First-principles data

TASK run on interstitial C near the interface of Al2O3 on 4H-SiC(0001), 0.7 Å into the amorphous Al2O3 from interface 1, the Si face, (0001), of 4H-SiC against Al2O3, bonded to 1 C + 3 Si at charge +2, bonded to 4 Si at charge -2 (remark: one site in one model; includes a wider rearrangement of the stack; the defect moves or rebonds away from this site; not converged with the cell's size; its depth differs with its charge; the same calculation in HSE06 missed its lab check) finished: transition level above valence band of 4H-SiC (+2/-2) = 1.32 eV
HISS run on interstitial O near the interface of SiO2 on the polar faces of 4H-SiC (model 3), 4.6 Å into the 4H-SiC from interface 1, the Si face, (0001), of 4H-SiC against SiO2, bonded to 1 C + 1 Si at charge 0, bonded to 3 Si at charge -2 (remark: one site in one model; one charge is only metastable; the same calculation in HSE06 missed its lab check) finished: transition level above valence band of 4H-SiC (0/-1) = 3.94 eV